Simulation summary

Mg2TeSe (No. 26); WC (remark: doubtful: it includes the strain energy of another functional's geometry); excess enthalpy over a mechanical mixture of P63mc MgTe and P63mc MgSe: 10.03 meV per atom